DFT results

compound	symmetry	case	functional	remark	result
InCuSc2O4	P-6m2	-	DFT-LDA	-	V/N 13.0 Å^3/atom
MnAu5	Cmmm	-	DFT (r2SCAN)	doubtful: it includes the strain energy of another functional's geometry	heat of formation -0.14 eV per atom
brannerite-type zinc metavanadate	C2/m	-	DFT (PBEsol)	-	hole effective mass mh* harmonically averaged over directions 1.208 m_0
Rb2FeO4 (rubidium ferrate)	Cmcm	antiferromagnetic order between adjacent (001) planes	MS2	-	calculated Eg 1.87 eV